When Na3AlCr2S6 (C2/m) is calculated with r²SCAN shifted to the HSE06 gap, the threshold energy for direct absorption of 1 per micrometer is 2.83 eV, the calculated excess of the optical onset over the energy gap is 0.24 eV, the threshold energy for direct absorption of 10 per micrometer is 3.07 eV, the direct-transition absorption coefficient α(589 nm) is 0.00 per μm and the ideal solar cell efficiency η (thickness L = 0.5 μm, direct absorption) is 5.9 %.
When Rb2ZnSe2 (Ibam) is calculated with r²SCAN+rVV10 shifted to the HSE06 gap, the threshold energy for direct absorption of 1 per micrometer is 3.24 eV, the calculated excess of the optical onset over the energy gap is 0.07 eV, the threshold energy for direct absorption of 10 per micrometer is 4.10 eV, the direct-transition absorption coefficient α(589 nm) is 0.00 per μm and the ideal solar cell efficiency η (thickness L = 0.5 μm, direct absorption) is 2.5 %.
When Cl4InKMg (P2_1/m, No. 11) is calculated with r²SCAN+rVV10 shifted to the HSE06 gap, the threshold energy for direct absorption of 1 per micrometer is 4.86 eV, the calculated excess of the optical onset over the energy gap is 0.22 eV, the threshold energy for direct absorption of 10 per micrometer is 4.90 eV, the direct-transition absorption coefficient α(589 nm) is 0.00 per μm and the ideal solar cell efficiency η (thickness L = 0.5 μm, direct absorption) is 0.0 %.
We ran r²SCAN+rVV10 shifted to the HSE06 gap on Rb2HoTmS4 (P2/m) (remark: 4f levels left out) and found that its threshold energy for direct absorption of 1 per micrometer is 3.92 eV, its calculated excess of the optical onset over the energy gap is 0.70 eV, its threshold energy for direct absorption of 10 per micrometer is 3.99 eV, its direct-transition absorption coefficient α(589 nm) is 0.00 per μm and its ideal solar cell efficiency η (thickness L = 0.5 μm, direct absorption) is 0.1 %.
When Dy3HfNa3S8 (R-3m, No. 166) is calculated with r²SCAN shifted to the HSE06 gap (remark: 4f levels left out), the threshold energy for direct absorption of 1 per micrometer is 3.27 eV, the calculated excess of the optical onset over the energy gap is 0.42 eV, the threshold energy for direct absorption of 10 per micrometer is 3.79 eV, the direct-transition absorption coefficient α(589 nm) is 0.00 per μm and the ideal solar cell efficiency η (thickness L = 0.5 μm, direct absorption) is 2.8 %.
When Ra2MnBr6 (P21/c) is calculated with r²SCAN+U+rVV10 shifted to the HSE06 gap, the threshold energy for direct absorption of 1 per micrometer is 5.10 eV, the calculated excess of the optical onset over the energy gap is 0.28 eV, the threshold energy for direct absorption of 10 per micrometer is 5.77 eV, the direct-transition absorption coefficient α(589 nm) is 0.00 per μm and the ideal solar cell efficiency η (thickness L = 0.5 μm, direct absorption) is 0.0 %.
We ran r²SCAN+rVV10 shifted to the HSE06 gap on CeLa3Rb4S8 (R-3m, No. 166) and found that its threshold energy for direct absorption of 1 per micrometer is 5.29 eV, its calculated excess of the optical onset over the energy gap is 2.22 eV, its threshold energy for direct absorption of 10 per micrometer is 5.37 eV, its direct-transition absorption coefficient α(589 nm) is 0.00 per μm and its ideal solar cell efficiency η (thickness L = 0.5 μm, direct absorption) is 1.2 %.
We ran r²SCAN+rVV10 shifted to the HSE06 gap on Cl6CuK2Sb (P1, No. 1) and found that its threshold energy for direct absorption of 1 per micrometer is 3.21 eV, its calculated excess of the optical onset over the energy gap is 0.15 eV, its threshold energy for direct absorption of 10 per micrometer is 3.29 eV, its direct-transition absorption coefficient α(589 nm) is 0.00 per μm and its ideal solar cell efficiency η (thickness L = 0.5 μm, direct absorption) is 2.6 %.
We ran r²SCAN+rVV10 shifted to the HSE06 gap on Br4CeK (C2/m, No. 12) and found that its threshold energy for direct absorption of 1 per micrometer is 5.99 eV, its calculated excess of the optical onset over the energy gap is 1.74 eV, its threshold energy for direct absorption of 10 per micrometer is 7.16 eV, its direct-transition absorption coefficient α(589 nm) is 0.00 per μm and its ideal solar cell efficiency η (thickness L = 0.5 μm, direct absorption) is 0.0 %.
When NbO5Te (P1, No. 1) is calculated with r²SCAN shifted to the HSE06 gap, the threshold energy for direct absorption of 1 per micrometer is 3.35 eV, the calculated excess of the optical onset over the energy gap is 0.00 eV, the threshold energy for direct absorption of 10 per micrometer is 3.70 eV, the direct-transition absorption coefficient α(589 nm) is 0.00 per μm and the ideal solar cell efficiency η (thickness L = 0.5 μm, direct absorption) is 1.9 %.
When C4H4O3N2 (P-1, No. 2) is calculated with r²SCAN+rVV10 shifted to the HSE06 gap, the threshold energy for direct absorption of 1 per micrometer is 3.76 eV, the calculated excess of the optical onset over the energy gap is 0.11 eV, the threshold energy for direct absorption of 10 per micrometer is 3.77 eV, the direct-transition absorption coefficient α(589 nm) is 0.00 per μm and the ideal solar cell efficiency η (thickness L = 0.5 μm, direct absorption) is 0.4 %.
When CdSnSCl2 (Cmcm) is calculated with r²SCAN+rVV10 shifted to the HSE06 gap, the threshold energy for direct absorption of 1 per micrometer is 3.43 eV, the calculated excess of the optical onset over the energy gap is 0.12 eV, the threshold energy for direct absorption of 10 per micrometer is 3.93 eV, the direct-transition absorption coefficient α(589 nm) is 0.00 per μm and the ideal solar cell efficiency η (thickness L = 0.5 μm, direct absorption) is 1.5 %.
We ran r²SCAN+rVV10 shifted to the HSE06 gap on C6H7BrN2O3Pb (P21/c) and found that its threshold energy for direct absorption of 1 per micrometer is 3.43 eV, its calculated excess of the optical onset over the energy gap is 0.36 eV, its threshold energy for direct absorption of 10 per micrometer is 4.50 eV, its direct-transition absorption coefficient α(589 nm) is 0.00 per μm and its ideal solar cell efficiency η (thickness L = 0.5 μm, direct absorption) is 1.8 %.
We ran r²SCAN shifted to the HSE06 gap on CeGeO8Zr2 (I-42m, No. 121) and found that its threshold energy for direct absorption of 1 per micrometer is 3.54 eV, its calculated excess of the optical onset over the energy gap is 0.05 eV, its threshold energy for direct absorption of 10 per micrometer is 3.68 eV, its direct-transition absorption coefficient α(589 nm) is 0.00 per μm and its ideal solar cell efficiency η (thickness L = 0.5 μm, direct absorption) is 1.1 %.
When Br4Cs2Yb (I4/mmm, No. 139) is calculated with r²SCAN+rVV10 shifted to the HSE06 gap, the threshold energy for direct absorption of 1 per micrometer is 3.29 eV, the calculated excess of the optical onset over the energy gap is 0.43 eV, the threshold energy for direct absorption of 10 per micrometer is 4.10 eV, the direct-transition absorption coefficient α(589 nm) is 0.00 per μm and the ideal solar cell efficiency η (thickness L = 0.5 μm, direct absorption) is 3.2 %.
We ran r²SCAN shifted to the HSE06 gap on F4LiSc (I4_1/a, No. 88) and found that its threshold energy for direct absorption of 1 per micrometer is 8.89 eV, its calculated excess of the optical onset over the energy gap is 0.04 eV, its threshold energy for direct absorption of 10 per micrometer is 8.99 eV, its direct-transition absorption coefficient α(589 nm) is 0.00 per μm and its ideal solar cell efficiency η (thickness L = 0.5 μm, direct absorption) is 0.0 %.
When C3H9N9O (P2_1, No. 4) is calculated with r²SCAN+rVV10 shifted to the HSE06 gap, the threshold energy for direct absorption of 1 per micrometer is 5.00 eV, the calculated excess of the optical onset over the energy gap is 0.06 eV, the threshold energy for direct absorption of 10 per micrometer is 5.45 eV, the direct-transition absorption coefficient α(589 nm) is 0.00 per μm and the ideal solar cell efficiency η (thickness L = 0.5 μm, direct absorption) is 0.0 %.
When BaSr2S3 (P-3m1) is calculated with r²SCAN+rVV10 shifted to the HSE06 gap, the threshold energy for direct absorption of 1 per micrometer is 3.62 eV, the calculated excess of the optical onset over the energy gap is 0.38 eV, the threshold energy for direct absorption of 10 per micrometer is 3.80 eV, the direct-transition absorption coefficient α(589 nm) is 0.00 per μm and the ideal solar cell efficiency η (thickness L = 0.5 μm, direct absorption) is 0.7 %.
When Ag2O7W2 (C2/m, No. 12) is calculated with r²SCAN shifted to the HSE06 gap, the threshold energy for direct absorption of 1 per micrometer is 3.38 eV, the calculated excess of the optical onset over the energy gap is 0.16 eV, the threshold energy for direct absorption of 10 per micrometer is 3.60 eV, the direct-transition absorption coefficient α(589 nm) is 0.00 per μm and the ideal solar cell efficiency η (thickness L = 0.5 μm, direct absorption) is 1.7 %.
When C11H19NO4 (P1, No. 1) is calculated with r²SCAN+rVV10 shifted to the HSE06 gap, the threshold energy for direct absorption of 1 per micrometer is 6.29 eV, the calculated excess of the optical onset over the energy gap is 0.09 eV, the threshold energy for direct absorption of 10 per micrometer is 6.33 eV, the direct-transition absorption coefficient α(589 nm) is 0.00 per μm and the ideal solar cell efficiency η (thickness L = 0.5 μm, direct absorption) is 0.0 %.
We ran r²SCAN+rVV10 shifted to the HSE06 gap on ClCsHRb (R3m, No. 160) and found that its threshold energy for direct absorption of 1 per micrometer is 4.59 eV, its calculated excess of the optical onset over the energy gap is 0.29 eV, its threshold energy for direct absorption of 10 per micrometer is 4.74 eV, its direct-transition absorption coefficient α(589 nm) is 0.00 per μm and its ideal solar cell efficiency η (thickness L = 0.5 μm, direct absorption) is 0.0 %.
We ran r²SCAN+rVV10 shifted to the HSE06 gap on Cs2Mn3S4 (C222, No. 21) and found that its threshold energy for direct absorption of 1 per micrometer is 3.40 eV, its calculated excess of the optical onset over the energy gap is 0.23 eV, its threshold energy for direct absorption of 10 per micrometer is 3.73 eV, its direct-transition absorption coefficient α(589 nm) is 0.00 per μm and its ideal solar cell efficiency η (thickness L = 0.5 μm, direct absorption) is 1.6 %.
We ran r²SCAN shifted to the HSE06 gap on B5H2InO10 (C2, No. 5) and found that its threshold energy for direct absorption of 1 per micrometer is 6.94 eV, its calculated excess of the optical onset over the energy gap is 0.29 eV, its threshold energy for direct absorption of 10 per micrometer is 7.52 eV, its direct-transition absorption coefficient α(589 nm) is 0.00 per μm and its ideal solar cell efficiency η (thickness L = 0.5 μm, direct absorption) is 0.0 %.
We ran r²SCAN shifted to the HSE06 gap on O4SbTa (Pna2_1, No. 33) and found that its threshold energy for direct absorption of 1 per micrometer is 4.26 eV, its calculated excess of the optical onset over the energy gap is 0.05 eV, its threshold energy for direct absorption of 10 per micrometer is 4.56 eV, its direct-transition absorption coefficient α(589 nm) is 0.00 per μm and its ideal solar cell efficiency η (thickness L = 0.5 μm, direct absorption) is 0.0 %.
When ClHoO5Te2 (P-1, No. 2) is calculated with r²SCAN+rVV10 shifted to the HSE06 gap (remark: 4f levels left out), the threshold energy for direct absorption of 1 per micrometer is 4.17 eV, the calculated excess of the optical onset over the energy gap is 0.17 eV, the threshold energy for direct absorption of 10 per micrometer is 4.58 eV, the direct-transition absorption coefficient α(589 nm) is 0.00 per μm and the ideal solar cell efficiency η (thickness L = 0.5 μm, direct absorption) is 0.0 %.
We ran r²SCAN shifted to the HSE06 gap+SOC on CaGa2I8 (C2/m, No. 12) and found that its threshold energy for direct absorption of 1 per micrometer is 3.07 eV, its calculated excess of the optical onset over the energy gap is 0.15 eV, its threshold energy for direct absorption of 10 per micrometer is 3.65 eV, its direct-transition absorption coefficient α(589 nm) is 0.00 per μm and its ideal solar cell efficiency η (thickness L = 0.5 μm, direct absorption) is 3.8 %.
When F4H2Pb (Fddd, No. 70) is calculated with r²SCAN shifted to the HSE06 gap+SOC, the threshold energy for direct absorption of 1 per micrometer is 6.18 eV, the calculated excess of the optical onset over the energy gap is 0.10 eV, the threshold energy for direct absorption of 10 per micrometer is 6.31 eV, the direct-transition absorption coefficient α(589 nm) is 0.00 per μm and the ideal solar cell efficiency η (thickness L = 0.5 μm, direct absorption) is 0.0 %.
We ran r²SCAN shifted to the HSE06 gap on CaCuO8W2 (P-1, No. 2) and found that its threshold energy for direct absorption of 1 per micrometer is 3.74 eV, its calculated excess of the optical onset over the energy gap is 0.13 eV, its threshold energy for direct absorption of 10 per micrometer is 3.75 eV, its direct-transition absorption coefficient α(589 nm) is 0.00 per μm and its ideal solar cell efficiency η (thickness L = 0.5 μm, direct absorption) is 0.4 %.
When Al4Bi2O9 (Pbam, No. 55) is calculated with r²SCAN shifted to the HSE06 gap, the threshold energy for direct absorption of 1 per micrometer is 4.86 eV, the calculated excess of the optical onset over the energy gap is 0.77 eV, the threshold energy for direct absorption of 10 per micrometer is 5.34 eV, the direct-transition absorption coefficient α(589 nm) is 0.00 per μm and the ideal solar cell efficiency η (thickness L = 0.5 μm, direct absorption) is 0.0 %.
When C15H15BF4N2 (P21) is calculated with r²SCAN+rVV10 shifted to the HSE06 gap, the threshold energy for direct absorption of 1 per micrometer is 3.88 eV, the calculated excess of the optical onset over the energy gap is 0.17 eV, the threshold energy for direct absorption of 10 per micrometer is 3.90 eV, the direct-transition absorption coefficient α(589 nm) is 0.00 per μm and the ideal solar cell efficiency η (thickness L = 0.5 μm, direct absorption) is 0.1 %.
When C3H5NO (P2_1/c, No. 14) is calculated with r²SCAN+rVV10 shifted to the HSE06 gap, the threshold energy for direct absorption of 1 per micrometer is 5.31 eV, the calculated excess of the optical onset over the energy gap is 0.08 eV, the threshold energy for direct absorption of 10 per micrometer is 5.49 eV, the direct-transition absorption coefficient α(589 nm) is 0.00 per μm and the ideal solar cell efficiency η (thickness L = 0.5 μm, direct absorption) is 0.0 %.
We ran r²SCAN+rVV10 shifted to the HSE06 gap on H3NO4 (Pna2_1, No. 33) and found that its threshold energy for direct absorption of 1 per micrometer is 5.96 eV, its calculated excess of the optical onset over the energy gap is 0.05 eV, its threshold energy for direct absorption of 10 per micrometer is 6.69 eV, its direct-transition absorption coefficient α(589 nm) is 0.00 per μm and its ideal solar cell efficiency η (thickness L = 0.5 μm, direct absorption) is 0.0 %.